compound & symmetry & case & functional & remark & result \\
\hline
Zr$_{3}$Si$_{3}$N$_{8}$ & P-6, #174 & - & PET-MAD-S 1.6+D3(BJ) (machine-learned potential) & - & bulk modulus 112 GPa \\
H$_{4}$MnO$_{2}$Br$_{2}$ & C2/m, #12 & +1% uniaxial strain along [010] & r2SCAN+rVV10 & not the ground state & largest spin moment on one atom 4.539 μB \\
Ag$_{2}$TaNbO$_{6}$ & R3, #146 & - & revPBE & doubtful: it includes the strain energy of another functional's geometry & formation energy -1.75 eV per atom \\
TaRuCuCo & Pmmm, #47 & at 7.5 GPa & DFT (PBE) & - & lattice constant a 3.845 Å; lattice constant b 3.517 Å; lattice constant c 3.856 Å; density 12.88 g/cm³; mean distance to the nearest neighbour 2.605 Å; mean distance from the Cu site to its 12 nearest neighbours 2.646 Å \\
GST124 & - & 2D sheet & LDA (VWN) & - & calculated band gap 0.26 eV \\
SnGeP2 & I-42d & - & DFT (PBE) & - & formation energy 0.14 eV per atom \\
Cs$_{3}$La$_{3}$Si$_{2}$Cl$_{4}$ & Cc, #9 & - & DFT (PBE) & - & lowest optical phonon at the zone centre (negative if imaginary) 23.41 cm⁻¹ \\
HgZnGaP2 & P2/m & on the lattice of HgZnGaAs2 & DFT (PBE) & - & mean distance to the nearest neighbour 2.633 Å; mean distance from the P site to its 5 nearest neighbours 2.638 Å \\
VCo2Ge & Fm-3m & - & DFT-LDA & doubtful: it includes the strain energy of another functional's geometry & formation energy -0.25 eV per atom \\
Li6CTe & P-6m2 & - & PBE+SOC & - & density of states within about 0.2 eV of the Fermi level 0.102 states/eV per atom \\
scandium tantalate & P2$_{1}$/c, #14 & - & r2SCAN meta-GGA & - & hole mass (harmonic mean over directions) 2.519 m_e \\
WSTe & P6$_{3}$mc, #186 & - & DFT-LDA & - & volume 20.1 Å³ per atom \\